r2SCAN+D3(BJ) run on oxygen difluoride (Pnma, orthorhombic) (remark: doubtful) finished: mean distance to the closest neighbouring atom = 1.417 angstrom, shortest O–neighbor distance in the first coordination shell = 1.416 angstrom, maximum distance from O to its first-shell neighbors = 1.418 angstrom
optB88-vdW run on Ta6Sn2As (P-62m, hexagonal) (remark: doubtful: it includes the strain energy of another functional's geometry) finished: ΔEf = 0.1 eV/atom
r2SCAN+D4 run on Mg6SeS2Te3 (P31m, trigonal) finished: electron band mass = 0.25 m0
r²SCAN run on Sr2LaInTe4 (P2/m) finished: B0 = 35 GPa
SCAN+rVV10 run on SnGeO3 (P21/m) (remark: doubtful: it includes the strain energy of another functional's geometry) finished: ΔEf = -1.6 eV/atom
r2SCAN+rVV10 run on CrAs3Se6S2 (C2/m, monoclinic) finished: calculated energy gap = 0.0 eV
HSE run on CdZn4S3Te2 (Imm2, orthorhombic) finished: calculated lowest direct band-gap energy E_dir = 1.733 eV
GGA-PBEsol run on Nb4GaC2Sb (P-6m2, hexagonal), pressurized to 3 GPa finished: density of electronic states g(E) within roughly 0.2 eV on either side of the Fermi level = 0.361 states/eV per atom
GGA-PBEsol run on AuGaTeSe (P4mm, tetragonal), lattice fixed to that of AuInTeSe finished: mean distance to the closest neighbouring atom = 2.712 angstrom, mean bond length between the Ga site and its 6 nearest neighbours = 2.888 angstrom
ωB97X run on Zn5CdSnO8 (Immm) finished: strong-absorption onset (α = 10 μm⁻¹) = 8.602 eV, R(589 nm) = 7.131 %, refractive index at 589 nm = 1.729, imaginary part of the refractive index at 589 nm = 0.000, refractive index at 193 nm = 1.869, imaginary part of the refractive index at 193 nm = 0.000
SevenNet-0 (machine-learned potential) run on LuHfNO2 (Imma), at 2.5 GPa finished: mean atomic volume = 13 Å³/atom
GGA-PBEsol run on AgAlSiS4 (C2, monoclinic) (remark: doubtful: two programs disagree under PBEsol) finished: electron band mass = 0.33 m0
mBEEF run on Ti2TaV3C4 (P-3m1, trigonal) finished: mean atomic volume = 12 Å³/atom
GGA-PBEsol run on BaBi2PdO5 (P4/mbm, tetragonal) finished: median ħω of optical transitions = 4.309 eV
HSE12 run on Au4AgGa (Cmmm, orthorhombic) (remark: doubtful: it relaxed to a cell whose proportions differ from the given one's by over 8%) finished: mean atomic volume = 17 Å³/atom
GGA-PBEsol run on SmPtGe (Cmcm) finished: magnetic moment per atom = 0.0 μ_B/atom